DFT results

crystal  symmetry  case  method  formation energy E_f [eV]
ordered In₀.₃₇₅Ga₀.₆₂₅As  P1  neutral vacant In site (Va_In) (site 3 of 3), 32-atom cell, from the pure elements  PET-OMat-S (machine-learned potential)  2.81